DFT results

Q: What does SCAN give for V3Se2S2 (Cm) (remark: doubtful: the cells may be in different spin or electronic states, so their differences needn't come from the stated change)?
A: The total magnetic moment per atom is 0.32 μB per atom.

Task: estimate the HSE06 result for the (110) surface of AuSn₄Sb₃ (#31) (12.0 Å thick film) (remark: doubtful: it includes the strain energy of another functional's geometry).
Answer: surface energy 0.37 J/m^2

Q: What does HSE06 give for the (112̄0) surface of Ga₄BAs₃Sb₂ (#160) (8.0 Å thick film)?
A: The EA is 3.99 eV.

Task: estimate the PBEsol result for WPtAu (P4/nmm).
Answer: elastic constant C33 316.4 GPa, elastic constant C44 52.89 GPa, ν_H 0.371, longitudinal sound speed in the polycrystalline material 4.072 km s⁻¹, polycrystalline transverse sound velocity 1.842 km s⁻¹ and Debye temperature from elastic constants 246.1 K

Q: What does r2SCAN give for the (101) surface of SrNi₄Ga₂ (#140) (10.5 Å thick film)?
A: The surface energy is 1.29 J/m^2.

Q: What does PBEsol give for Hg₂Mg₃STe₄ (#8)?
A: The cell volume per atom is 31.8 Å³/atom.

Task: estimate the PBEsol result for the neutral Pd vacancy (V_Pd) in BaPdP (#187) (periodic cell with 24 atoms) (remark: doubtful).
Answer: density of states within about 0.4 eV of the Fermi energy 0.620 states/eV per atom

Q: What does HSE06 give for the (010) surface of Ni₃Sb₂As₂ (#14) (12.7 Å thick film)?
A: The density of states within about 0.2 eV of the Fermi energy is 0.401 states/eV per atom.

Q: What does SevenNet-0 (machine-learned potential) give for In2GaTe2Se (I4mm)?
A: The cell volume per atom is 28.8 Å³/atom.

Q: What does PBEsol give for CsCuCdSeS (#12) (remark: doubtful: the cell and its end members may not have kept one structure)?
A: The ΔH_mix relative to CsCuCdSe₂ (Cmme) and CsCuCdS₂ (Cmme) is 2.991 meV per atom.

Q: What does HSE06 give for Sc4SeS2 (R-3m)?
A: The density of states within about 0.4 eV of the Fermi energy is 0.451 states/eV per atom.

Task: estimate the r2SCAN+D3(BJ) result for LiH₃SO (#12).
Answer: formation energy per atom -0.90 eV atom⁻¹